Calculated properties

- dangling bond on an N atom bonded to two Si, near Si3N4/polar-GaN interfaces, 3.3 Å into the amorphous Si3N4 from interface 2, the N face, (000-1), of GaN against Si3N4, total charge 0, reaction: N-H → bare N + H on a nearby anion: HSE06 (remark: one path at one site in one model; not checked against measurements) energy of the transition state relative to the neutral passivated site alone 2.05 eV, energy of the final state relative to the neutral passivated site alone 1.6 eV